Simulation summary

Th4Cr2Co2Si6CSe2 (space group I4/mmm, No. 139) by r²SCAN -> shear modulus μ 79 GPa, Young's modulus (Y) 195 GPa
Ni3P (110) on top of LaOBr (001) by r²SCAN+rVV10 -> shortest interatomic distance across the interface 2.58 Å, interfacial dipole shift 0.633 eV
Ba2ZnSb2 (010) with an Al (111) overlayer by r²SCAN+rVV10 with HSE06 band edges (remark: this method failed a lab check: a barrier's change between two metals on one substrate) -> Ec − EF at the interface 0.175 eV, EF − Ev at the interface 0.440 eV
R-3c InF3(01-12) on Cmcm Ta3N5(001), fit 2 by r²SCAN+rVV10 with HSE06 band edges -> valence band lineup (InF3 measured from Ta3N5) -5.58 eV, conduction band lineup (InF3 measured from Ta3N5) -1.38 eV
2D heterostructure Sb2Te3/PdSe2 by r²SCAN+rVV10 -> Eb 15.5 meV Å⁻², d_interlayer 3.32 Å, dipole-induced potential step at the interface -0.105 eV
sodium copper tantalum oxide NaCuTa2O6 (space group P42/nmc, No. 137), (112) surface plane by r²SCAN (remark: perhaps lowered by a distortion) -> surface formation energy 1.41 J/m^2
P42/mnm CoF2(110) on P63/mmc InGaO3(10-12) by r²SCAN+rVV10 with HSE06 band edges -> valence band lineup (CoF2 measured from InGaO3) 1.25 eV, conduction band lineup (CoF2 measured from InGaO3) 2.92 eV
CeO2 (110) on top of rhombohedral LaAlO3 (10-14) by r²SCAN+rVV10 -> ideal work of separation (W_sep) 1.36 J/m^2, shortest interatomic distance across the interface 2.29 Å, interfacial dipole shift -1.53 eV
BaO (100) on top of Ga2AsP (001) [zincblende (100)] by r²SCAN+rVV10 -> ideal work of separation (W_sep) 1.22 J/m^2, shortest interatomic distance across the interface 1.90 Å, interfacial dipole shift -3.04 eV
interface of In0.5625Ga0.4375As0.9375P0.0625 with In0.5Al0.5As0.5P0.5 grown on InP(001) by HSE06 with spin–orbit coupling -> conduction band lineup (In0.5Al0.5As0.5P0.5 measured from In0.5625Ga0.4375As0.9375P0.0625) 0.745 eV, valence band lineup (In0.5625Ga0.4375As0.9375P0.0625 measured from In0.5Al0.5As0.5P0.5) 0.371 eV, calculated band gap Eg of In0.5625Ga0.4375As0.9375P0.0625 0.659 eV, calculated band gap Eg of In0.5Al0.5As0.5P0.5 1.78 eV
2D heterostructure SiH/BiTeBr by HSE06 with r²SCAN's spin-orbit shift -> calculated band gap Eg of SiH 2.91 eV
MgO (100)/BeTe (100) heterointerface, coincidence cell 2 by r²SCAN+rVV10 with HSE06 band edges -> valence band lineup (MgO measured from BeTe) -3.39 eV, conduction band lineup (MgO measured from BeTe) 0.918 eV